First-principles data

Al31WO48 (R3) by r2SCAN (remark: the magnetic order is undecided) => maximum local magnetic moment 1.34 Bohr magnetons, saturation magnetic polarisation J_s 0.05 T, ferromagnetic stabilization energy relative to the lowest competing magnetic order 0.0 meV per magnetic atom
LiMn4O8 (Cm) by r2SCAN+U => maximum local magnetic moment 3.34 Bohr magnetons, saturation magnetic polarisation J_s 0.00 T, ferromagnetic stabilization energy relative to the lowest competing magnetic order -9 meV per magnetic atom